First-principles data

We ran DFT (r2SCAN) on a ScMoGe(001) slab in I4/mmm, No. 139 and found that its surface energy is 1.05 J m⁻².
When CuCdZnTe<sub>3</sub> in P-3m1, No. 164 is calculated with r2SCAN+rVV10, the calculated density is 6.12 g/cm3, the formation energy ΔE<sub>cp</sub> relative to the most competing phases is 104 meV/atom, the cohesive energy is 2.71 eV atom⁻¹ and the electronic density of states at the Fermi level N(E<sub>F</sub>) is 0.43 per eV per atom.
We ran DFT (r2SCAN) on SrTmCuS<sub>3</sub> in Cmcm, No. 63 and found that its formation energy is -1.96 eV atom⁻¹.
When Ac<sub>2</sub>Mo<sub>3</sub>O<sub>12</sub> in C2/c, No. 15 is calculated with DFT (r2SCAN), the calculated density is 5.60 g/cm3, the formation energy ΔE<sub>cp</sub> relative to the most competing phases is -106 meV/atom and the cohesive energy is 6.17 eV atom⁻¹.
We ran the study of a defect in DD-RSH-CAM (with r2SCAN's lattice and size correction) on S vacancy in LiZn2AlS4 in Pc and found that its donor ionization energy of the anion vacancy relative to the conduction band edge from DD-RSH-CAM is 2.68 eV, its DD-RSH-CAM acceptor transition level of the defect relative to the valence band maximum is 4.09 eV and its DD-RSH-CAM depth of the defect's deepest level from the nearer band edge is 2.31 eV.
When a Ni<sub>3</sub>Ga<sub>2</sub>Ge(20-21) slab in P-6m2, No. 187 (without spin polarization) is calculated with DFT (r2SCAN), the surface energy is 1.66 J m⁻².
We ran DFT (r2SCAN) on K2Pd3Se4 in Fmmm and found that its volume per atom is 25.9 Å³ per atom.
We ran r2SCAN+rVV10 on the neutral point defect V<sub>S</sub> in SrPb<sub>2</sub>S<sub>3</sub> in Immm, No. 71 (S-rich limit) and found that its formation energy is 3.17 eV.
When the (111) surface of ZrAs in Cmcm is calculated with DFT (r2SCAN), the work function φ is 3.94 eV.
We ran DFT (r2SCAN) on YZrOs4 in P63mc and found that its net magnetization is 0.00 Bohr magnetons per atom.
We ran hybrid DFT (HSE06) on Ca<sub>9</sub>Sb<sub>2</sub>Te<sub>6</sub> in P-31m, No. 162 and found that its computed smallest direct band-gap energy E<sub>g</sub>,dir is 1.59 eV and its computed band gap in the presence of spin-orbit coupling is 1.24 eV.
We ran DFT (r2SCAN) on In<sub>2</sub>GaN<sub>3</sub> in Cc, No. 9 and found that its computed smallest direct band-gap energy E<sub>g</sub>,dir is 0.42 eV.